Compound; Space group; Method; Result
NbWS2Se2; P-6m2; PBE+D3(BJ); electronic density of states at the Fermi level N(EF) 0.507 states/eV per atom
TiSn2PtSe8; C2/m; HSE06 hybrid DFT; computed minimum direct band gap 0.594 eV